[DFT (r2SCAN)] Cr2CaB6 in Immm, orthorhombic: maximum magnetic moment on an individual atom = 1.09 μB, Js = 0.00 T, Fermi-level spin polarization magnitude = 0.0 %, energy gain of the FM state over the most stable alternative spin configuration = -41 meV per magnetic atom
[DFT (r2SCAN)] Co2H in Pn-3m, cubic: maximum magnetic moment on an individual atom = 1.49 μB, Js = 1.45 T, Fermi-level spin polarization magnitude = 84 %, energy gain of the FM state over the most stable alternative spin configuration = 130 meV per magnetic atom
[r2SCAN+rVV10] ScCr2Ga in Fm-3m: maximum magnetic moment on an individual atom = 3.58 μB, Js = 0.00 T, energy gain of the FM state over the most stable alternative spin configuration = -641 meV per magnetic atom
[DFT (r2SCAN)] OsY2Si2 in C2/m, monoclinic: maximum magnetic moment on an individual atom = 0.07 μB, Js = 0.02 T, Fermi-level spin polarization magnitude = 48 %, energy gain of the FM state over the most stable alternative spin configuration = 5 meV per magnetic atom